Simulation summary

compound, space group, system, functional, result
hexagonal TbPt2Cu3, P6/mmm, "wavelength: 1240, thickness: 200", r²SCAN, colour coordinate b* 7; C* (CIE L*C*h) 7; α_sol (flat surface) 33 %; visible light transmittance of a film 200 nm thick 0.00 %; bandwidth of hyperbolic dispersion 0.00 eV; polarised reflectance contrast ΔR at 1240 nm 13 points
A15 V3Pt, -, "wavelength: 633, thickness: 10", r²SCAN, colour coordinate b* 4; C* (CIE L*C*h) 4; α_sol (flat surface) 34 %; visible light transmittance of a film 10 nm thick 12 %
CrGa2, C2/c, "wavelength: 633, thickness: 10", r²SCAN, colour coordinate b* 1; C* (CIE L*C*h) 2; α_sol (flat surface) 41 %; visible light transmittance of a film 10 nm thick 16 %; bandwidth of hyperbolic dispersion 0.00 eV; polarised reflectance contrast ΔR at 633 nm 10 points
Hf4TiN4, I4/m, "wavelength: 633, thickness: 10", PBEsol, colour coordinate b* 8; C* (CIE L*C*h) 9; α_sol (flat surface) 37 %; visible light transmittance of a film 10 nm thick 22 %; bandwidth of hyperbolic dispersion 0.00 eV; polarised reflectance contrast ΔR at 633 nm 15 points